Simulation summary

* In₂O₃ with an amorphous structure, reaction In-O + H2O → In-OH + H-O of one molecule with one In-O bond, single site chosen for a low-energy TS and product: bond length 2.07 Å, In under attack bound to 5 O, departing O bound to 3 In with angles of 90° and 143° to that bond: transition-state theory on r2SCAN+rVV10 (remark: not checked against measurements; a learned potential made the glass; other bonds change too; may be several orders of magnitude too high; the search is unsure in glasses with a metal; rough, as the saddle's unstable mode wasn't resolved; the attacked bond doesn't fully break; a higher saddle may lie on the way; no tunnelling or back reaction) log10 of the rate in s⁻¹, normalized per bond, at the equilibrium gas loading for 1 bar and 25 °C -0.1
* polar orthorhombic (Pca21) Hf0.5Zr0.5O2 with Sr on 3.12% of the cation sites and compensating vacancies on 1.56% of the O sites, (111) film at +3% biaxial strain, one quasi-random Zr16Hf15SrO63 cell: r2SCAN+rVV10 theoretical density 7.784 g/cm3, effective polar optical phonon frequency 259 cm-1
* single Mn atom on S-deficient freestanding monolayer 1T-PtS₂, with a closest pair of S atoms removed from the top and bottom surfaces, at its adsorption site: r2SCAN+rVV10 (remark: this method missed its lab check) vertical distance from the sheet midplane 1.41 Å
* a free-standing (11-20) film of 5 cation layers cut from wurtzite (P63mc) GaN, bare: r2SCAN+rVV10 (remark: not checked against measurements; the k-mesh can miss a band edge) ionisation energy (mean of both faces) 6.05 eV, mean electron affinity of the two faces 4.02 eV, theoretical VBM–CBM gap (counting any surface states) 2.03 eV
* reaction MoCp2* + O* → Mo(cyclo[CCHCHCHCH])(Cp)* + OH* on Mo(111): harmonic transition-state theory on r2SCAN+rVV10//rev-vdW-DF2 (remark: the same calculation in rev-vdW-DF2 missed its lab check on barriers; a lower minimum than the products' lies just after the saddle) log10 of the site-normalized backward rate constant in s⁻¹ at unit coverages, 300 °C 8.0
* [Fe(C₂H₆O₇P₂)(OH)(H₂O)₃] in water, octahedral, sextet, ligand bound by 2 phosphoryl O, protonated at alcohol O and phosphoryl O ×2; ligand, in any protonation state: 1-hydroxyethane-1,1-diphosphonate: ωB97M-V/SMD//B3LYP-D4 with 12 explicit outer waters total IAO charge of the explicit outer hydration shell 0.14 e
* zinc-blende ZnS [F4̄3m, no. 216], aluminum dopant on a zinc site (Al(Zn)), global-minimum configuration found for each charge state: DD-r2SCAN (remark: not checked against measurements) principal value of the isotropic elastic dipole tensor, P, for q = +1 and E_F = E_VBM (positive = expansive) 1.3 eV
* rhombohedral zinc indium gallium oxide (ZnInGaO₄) [R3m, no. 160], V_O, defects of charge +2 on oxygen sites surrounded by 3 Ga and 1 Zn, ordered structural model, phonon scattering by carriers ignored, mean over crystal directions: PBEsol (partly with r2SCAN force constants) + T-matrix and Boltzmann transport (remark: the same calculation in r2SCAN missed its lab check on dopants that give free carriers; the defect's scattering is probably a little low; the change in the bonds probably reaches beyond the atoms calculated; the real, disordered material conducts heat much less well; a lower structure may have been missed; this charge state may not be the stable one) lattice thermal conductivity at 300 K for a defect concentration of 1 × 10¹⁷ cm⁻³ 23.2 W/mK, k_L (300 K, defect conc. 1e18 cm⁻³) 23.1 W/mK, phonon contribution to the thermal conductivity at 300 K with 1 × 10¹⁹ defects per cm³ 22.5 W/mK, phonon thermal conductivity at 300 K and a defect density of 1 × 10²⁰ cm⁻³ 18.6 W/mK, lattice part of the thermal conductivity at 300 K with 1 × 10²¹ defects per cm³ 10.3 W/mK
* isolated slab with 6 metal-atom layers built from bulk P42/nmc ZrO₂ in the (112) orientation, indices defined for lattice constants 3.6, 3.6, 5.2 Å, nothing adsorbed, not allowed to lower its symmetry: PBEsol on r2SCAN+rVV10 geometries (remark: not checked against measurements) E(parent bulk) − E(monoclinic P21/c bulk) 78.7 meV per cation
* breaking of the silicon-silicon bond in SiH(SiH₃)(OH)-SiH₃ (a molecular model of silicon) by the HF₂⁻ ion in water, 3 additional explicit water molecules, 1 M etchant, associative mechanism: r2SCAN-D4/SMD//B3LYP-D4 (remark: this method missed its lab check) activation free energy at 25 °C (largest rise from the reactants or any earlier minimum) 59.3 kJ/mol, log10 of the Eyring rate constant per bond (s⁻¹) at 25 °C and 1 M etchant 2.4
* Nb₂O₅ with an amorphous structure, one H2 molecule, at one supercell's bottleneck, ringed by 6 Nb and 6 O atoms and centred 2.01 Å from the nearest atom of the empty host, with a closest H–O contact of 2.27 Å: r2SCAN+rVV10 (remark: not checked against measurements; a learned potential made the glass; bonds of the glass change) bottleneck energy of the easiest permeation path through the glass, relative to the permeant in vacuum 0.18 eV, overall diffusion barrier along the optimal minimum-energy path (MEP) through the glass, referenced to the lowest-energy site 0.38 eV, zero-point contribution to the permeation barrier 0.10 eV
* amorphous phase of In-Ga-Zn-O with 2:1:1 cation stoichiometry, O atom (bonded to 1 In, 1 Ga and 1 Zn; to 1 In, 1 Ga and 2 Zn without the defect; 1.82 Å from the defect) at an O vacancy (charge +2; the missing O was bonded to 2 In and 2 Zn; nearest metals Zn at 2.2 Å, Zn at 2.4 Å, In at 2.5 Å, In at 2.7 Å and Ga at 2.9 Å): DFT (r2SCAN) (remark: such values missed their lab check; a learned potential made the glass; includes a lasting rearrangement of the glass) ¹⁷O quadrupole coupling C_Q (eQV_zz/h) 4.87 MHz, asymmetry parameter of the nuclear quadrupole interaction 0.14
* SiOCH, modeled as methylated amorphous SiO₂ with 2.8 Si-CH₃ and 1.4 OH per nm², reaction O-H* + Ta(NtBu)(NMe2)3 → O-Ta(NHtBu)(NMe2)3* (Ta(NtBu)(NMe2)3 = (tert-butylimido)tris(dimethylamido)tantalum), cell footprint 1.45 nm²: r2SCAN+rVV10 (remark: one patch of a glass that a learned potential made; the slab may have a lower form) Bader charge of the reacting H atom at the transition state 0.56 e, Bader charge of the reacting Ta atom at the transition state 2.56 e, Bader charge of the reacting N atom at the transition state -1.35 e
* Si(100)-(2×1) slab fully H-capped at the dimers, one H per dimer atom, etch step (*Si)2SiCl2 + HCl(g) → (*Si)SiCl3 + *SiH (HCl breaking the Si-Si back bond; once the site has reacted with 1 HCl), simulation cell with a 1.18 nm² cross-section parallel to the surface: rev-vdW-DF2//r2SCAN+rVV10 (remark: not checked against measurements; other bonds change too) energy change from the separated reactants to the product 0.87 eV
* [Cu(C₂H₆O₇P₂)(H₂O)]⁻ anion in water, distorted T-shaped, singlet, ligand bound by 2 phosphoryl O, protonated at alcohol O and phosphoryl O ×2; ligand, in any protonation state: 1-hydroxyethane-1,1-diphosphonate: B3LYP-D4/C-PCM with no outer waters O–H distance for the bond involving the most positive hydrogen atom 0.971 Å, vibrational ZPE 345.3 kJ/mol, coordination number of Cu 3
* dissociation of adsorbed CO₂ into adsorbed CO and O on O-precovered Ru(101̄5) (8.9 O atoms per nm²), 1.35 nm² of surface per periodic cell: r2SCAN+rVV10//rev-vdW-DF2 (remark: the same calculation in rev-vdW-DF2 missed its lab check on clean surfaces' barriers; the barrier may be too high, as the path starts above the reactants' lowest state; the layer rearranges into a higher form than its reference, and a lower one may exist; the search may have missed a lower arrangement of the layer; it binds differently on the clean surface) TS energy shift, covered minus clean surface, gas-referenced 1.43 eV
* Ir [Fm-3m], under a constant hydrostatic tension of 2 GPa, in shear on (111) along [11-2], other stresses relaxed, stress and strain counted from the hydrostatic state: RPBE (remark: past the first instability in r2SCAN) true (Cauchy) shear stress when sheared by 12.2% 16.8 GPa, true (Cauchy) shear stress when sheared by 14% 17.4 GPa, true (Cauchy) shear stress when sheared by 15% 17.4 GPa, true (Cauchy) shear stress when sheared by 17.5% 16.9 GPa
* post-reaction complex of the ligand exchange HfF₄ + Si₂H₆ → HfHF₃ + SiH₃SiH₂F in the gas phase, S = 0: ωB97X-D3(BJ) d(Hf–F) for the bond broken by the reaction 2.31 Å, Mayer bond order of the reaction's scissile Hf–F bond 0.23, d(Si–H) for the bond broken by the reaction 2.62 Å, Mayer bond order of the reaction's scissile Si–H bond 0.04, hafnium–hydrogen distance for the bond that the reaction forms 1.88 Å, Mayer bond order of the Hf–H bond formed in the reaction 0.88
* gaseous Ti(NMe2)2(OH)2, name: bis(dimethylamido)dihydroxotitanium: ωB97M-V//ωB97X-D3(BJ) energy of the optimised cation relative to the vertically ionised molecule -0.92 eV
* corundum (Al₂O₃), gallium-carbon pair (Ga(Al)–C(Al)), charge +1, atom: C with 3 O at 1.30 Å, part of the defect: PBEsol ΔSCF on r2SCAN geometries (remark: such values missed their lab check; less sure, as charge may have moved towards the hole) C 1s core-level binding energy shift relative to substitutional C on the Al site in charge state +1 -0.03 eV
* amorphous phase of In-Ga-Zn-O with 3:1:1 cation stoichiometry, In atom (bonded to 5 O at 2.08 to 2.21 Å), melt-quench model no. 1, without defects: r2SCAN with semicore states (remark: such values missed their lab check, which had only other elements; a learned potential made the glass) nuclear quadrupole interaction constant C_Q(¹¹⁵In) 180 MHz
* gas-phase dissociative ionization e⁻ + AsMe2 → AsMe + CH3⁺ + 2 e⁻: B2GP-PLYP-D3(BJ)//ωB97X-D3(BJ) (remark: not checked against measurements) E_th (thermochemical, 0 K) 12.25 eV
* I-adsorbed Cu(110) (θ = 1.4 I/nm², initially adsorbate-free surface), reaction HI(g) → I(surface) + 1/2 H2(g), simulation cell with a 0.72 nm² cross-section parallel to the surface: RPBE//r2SCAN+rVV10 (remark: r2SCAN+rVV10 missed its lab check) mean energy of reaction for building up this coverage from zero -1.34 eV
* trigonal Pt₂Al₃ intermetallic [P3̄m1, no. 164]: DFT (PBEsol) (remark: not checked against measurements) electron-phonon coupling parameter 0.169, λ_tr (∥ a) 0.169, c-axis transport electron–phonon coupling constant 0.157, ω_log 19.9 meV
* SiF + NH₃ dissociation channel of the isolated SiF(NH₃) molecule: PBE0-D3(BJ)//ωB97X-D3(BJ) (remark: not checked against measurements) 0 K bond dissociation energy 0.87 eV
* Ir_i in amorphous WSi₂, atom relaxed after insertion at the largest voids, unweighted mean over sites: DFT (r2SCAN) (remark: a learned potential made the glass) electrons lost by Ir at its resting site (Bader analysis) -1.86 e, Bader volume of Ir at rest 21.0 Å^3, local magnetic moment of Ir in the relaxed position 0.0 μB, separation of the iridium atom from its closest neighbor in the relaxed state 2.35 Å
* reaction of [Cr(H₂O)₆]³⁺ with NH₂OH in water to yield [Cr(NH₂OH)(H₂O)₅]³⁺ and H₂O, ligand, in any protonation state: hydroxylamine: ωB97M-V/C-PCM//B3LYP-D4 with no outer waters (remark: the same calculation in ωB97M-V/SMD missed its lab check) log10 of the stability constant at 25 °C 9.6
* cubic C [Fd3̄m, no. 227], relaxed [111] tensile loading at a fixed hydrostatic pressure of 4 GPa, with the pressurized crystal as the stress and strain reference: DFT (r2SCAN) volume change at 1% tensile strain 0.9 %, volume change at 2.5% tensile strain 2.3 %, volume change at 5% tensile strain 4.6 %, volume change at 7.5% tensile strain 6.9 %, volume change at 10% tensile strain 9.2 %, volume change at 12.5% tensile strain 11.4 %
* P on the Al site at the coincidence interface between NiAl(110) and O-terminated α-quartz SiO₂(0001), one impurity atom per 1.74 nm², near-coincidence match of 15:8 surface cells, in-plane rotation 30°, misfit accommodated by straining SiO₂ 2.9% and 0.8%: RPBE (remark: not checked against measurements; an idealized interface, with no sites tried inside the SiO2; the partner has distorted) minimum segregation energy over all sites, relative to a substitutional site in bulk NiAl (negative if bound) -1.30 eV
* cubic nickel silicide (NiSi₂) [Fm3̄m, no. 225], titanium dopant on a nickel site (Ti(Ni)): r2SCAN + defect scattering theory (remark: not checked against measurements; the real crystal may never be dilute in its defects) residual resistivity increase per at.% of defects, dilute limit 27.8 μΩ cm per at.%
* monoclinic HfO₂ [P2₁/c, no. 14], carbon dopant on an oxygen site (C(O)), charge -1, spin 1/2, on the O site with 4 Hf at a mean 2.20 Å, about C1 symmetry, nucleus: Hf with 6 O at 2.05 to 2.29 Å and 1 C at 2.18 Å, 2.18 Å from the atom with the most spin: hybrid DFT (HSE06) (remark: this charge is never the stable one) net unpaired spin inside the atomic Voronoi polyhedron 0.018 electrons, integrated s spin density inside the atomic PAW sphere 0.001 electrons, N_p↑ − N_p↓ in the atom's PAW sphere 0.002 electrons, d-orbital spin population in the atom's PAW sphere 0.009 electrons
* amorphous Si3N4 with 4.3 F and 4.3 NH per nm², reaction SiMe3(NMe2) → SiMe3* + NMe2* (opening one of the surface's Si-N bonds; SiMe3(NMe2) = (dimethylamino)trimethylsilane), 1.16 nm² cell: HSE06-D3(BJ)//r2SCAN+rVV10 (remark: not checked against measurements; its edge-sharing tetrahedra may be unusually reactive; one patch of a glass that a learned potential made; the slab has a lower form) reaction energy to the adsorbed products, relative to the separated reactants -0.83 eV